Calculated properties

r2SCAN+rVV10 predicts that ZnMgTe2 (space group Pnma) has a number of electrons in occupied 3d states per Zn atom of 10, a barycentre of the filled part of the Zn 3d band referenced to the valence band edge Ev of -6.58 eV, a number of electrons in occupied 5s states per Te atom of 1.9, a barycentre of the filled part of the Te 5s band referenced to the valence band edge Ev of -10.52 eV, a number of electrons in occupied 5p states per Te atom of 5.2 and a barycentre of the filled part of the Te 5p band referenced to the valence band edge Ev of -1.82 eV.